First-principles data

1. ScSeS (space group P-1, #2): r²SCAN static dielectric constant ε0 19.8